Computed values

According to PBEsol ΔSCF on r2SCAN+rVV10 geometries, a surface Zn atom (bonded to 5 O; 1.2 Å below the adsorbate-free surface's top heavy atom; one of 2 alike) beside intact adsorbed iPrOH on hydroxylated wurtzite ZnO(0001) (5.6 bridging OH/nm²) (surface coverage 0.92 nm⁻²) (remark: the slab has an unscreened polarization field; the slab's own field lowers the top's lines by roughly 0.2 eV against the substrate's; its calibration, in a metal, may not carry over; at best metastable, as a reacted form is lower; a bond of the surface opens) has an EB(Zn 2p3/2) (adsorbate-free surface E_vac = 0, calibrated to one experimental line) of 1024.04 eV.